Computed values

| crystal | space group | system | functional | result |
|---|---|---|---|---|
| CdHg2ZnS4 | Amm2 | +4.5% biaxial strain in the (100) plane | PBEsol | d_max from S to its first coordination shell 2.618 Å; lattice strain perpendicular to the (100) planes -4.098 % |
| ordered PtS0.5Se1.5 | P2/m | -1.5% uniaxial strain along [010] | PBE+D3(BJ) | d_max from S to its first coordination shell 2.418 Å; ⟨ε_⊥⟩ 0.616 % |
| Zn5S3Se2 | Cm | +2% uniaxial strain along [001] | r²SCAN | d_max from S to its first coordination shell 2.369 Å; ⟨ε_⊥⟩ -0.461 % |
| TiSnS4 | Cm | -1% biaxial strain in the (100) plane | r2SCAN+D3(BJ) | d_max from S to its first coordination shell 2.598 Å; lattice strain perpendicular to the (100) planes 0.622 % |
| CuGaSSe | Pmm2 | -1% biaxial strain in the (001) plane | PBE | d_max from S to its first coordination shell 2.369 Å; lattice strain perpendicular to the (001) planes 1.158 % |